According to r²SCAN, tetragonal HfZrN<sub>2</sub> [P4/mmm] has a theoretical density of 10.46 g/cm^3, a decomposition energy ΔE<sub>d</sub> (compound minus competing phases) of 64 meV atom⁻¹, an atomization energy per atom of 7.31 eV atom⁻¹ and a density of states at the Fermi energy of 0.31 per eV per atom.

According to PBE, rhombohedral KMnCl<sub>4</sub> [R-3] has a theoretical density of 2.27 g/cm^3, a decomposition energy ΔE<sub>d</sub> (compound minus competing phases) of 13 meV atom⁻¹ and an atomization energy per atom of 3.11 eV atom⁻¹.

According to r²SCAN, orthorhombic Rh<sub>2</sub>Ge [Pnma] has a theoretical density of 11.08 g/cm^3, a decomposition energy ΔE<sub>d</sub> (compound minus competing phases) of -38 meV atom⁻¹, an atomization energy per atom of 5.39 eV atom⁻¹ and a density of states at the Fermi energy of 0.79 per eV per atom. Experiment gives Rh2Ge (Pnma) a density of 11.2 g/cm³ (PbCl2 type, X-ray).

At the r²SCAN level, rhombohedral ZrNF [R-3m] shows a theoretical density of 5.84 g/cm^3, a decomposition energy ΔE<sub>d</sub> (compound minus competing phases) of 40 meV atom⁻¹ and an atomization energy per atom of 6.58 eV atom⁻¹.

According to r²SCAN, rhombohedral Cs<sub>5</sub>PtSeI [R3m] (treated as non-magnetic) has a theoretical density of 4.85 g/cm^3 and an atomization energy per atom of 2.53 eV atom⁻¹.

According to r2SCAN+rVV10, CsVS2 [Immm] (no spin) has a theoretical density of 3.55 g/cm^3 and an atomization energy per atom of 4.31 eV atom⁻¹.

At the r2SCAN+rVV10 level, tetragonal Ba<sub>4</sub>P<sub>2</sub>Te [I-42d] shows a theoretical density of 4.96 g/cm^3 and an atomization energy per atom of 4.18 eV atom⁻¹.

According to r2SCAN+U, VO<sub>2</sub>(B) [C2/m] has a theoretical density of 4.03 g/cm^3, a decomposition energy ΔE<sub>d</sub> (compound minus competing phases) of 8 meV atom⁻¹ and a density of states at the Fermi energy of 0.25 per eV per atom. In the lab, VO2 (C2/m) shows a density of 4.05 g/cm³ (VO2(B)).

According to r²SCAN, YB2C [Pbam] has a theoretical density of 4.73 g/cm^3, a decomposition energy ΔE<sub>d</sub> (compound minus competing phases) of -8 meV atom⁻¹, an atomization energy per atom of 6.64 eV atom⁻¹ and a density of states at the Fermi energy of 0.20 per eV per atom.

According to r2SCAN+U+rVV10, monoclinic Mn(OH)<sub>3</sub> [Cc] has a theoretical density of 3.41 g/cm^3 and a decomposition energy ΔE<sub>d</sub> (compound minus competing phases) of 20 meV atom⁻¹.

At the r²SCAN level, orthorhombic MnTh<sub>2</sub>N<sub>3</sub> [Immm] shows a theoretical density of 10.76 g/cm^3, an atomization energy per atom of 6.48 eV atom⁻¹ and a density of states at the Fermi energy of 0.25 per eV per atom. Experimentally, MnTh2N3 (Immm) has a density of 10.796 g/cm³ (U2CrN3 type, X-ray density, X-ray diffraction).

At the r²SCAN level, tetragonal NaBrF<sub>2</sub> [I-4m2] shows a theoretical density of 2.44 g/cm^3 and an atomization energy per atom of 2.77 eV atom⁻¹.